Computed values

| compound | case | theory | remark | isotropic ¹⁷⁷Hf hyperfine coupling a [MHz] | axial ¹⁷⁷Hf hyperfine coupling b (A∥ = a + 2b) [MHz] |
|---|---|---|---|---|---|
| monoclinic HfO2 | W dopant on a Hf site complexed with an O vacancy (W(Hf)–V(O)), charge -2, spin 1, on the O site with 3 Hf at a mean 2.08 Å, about C1 symmetry, nucleus: Hf with 6 O at 2.06 to 2.38 Å and 1 W at 2.75 Å, 2.75 Å from the atom with the most spin | r2SCAN on HSE06 geometries | hardly checked against measurements for such a metal; the ground state is unsure; the isotropic part lacks core polarization | -22.8 | -0.80 |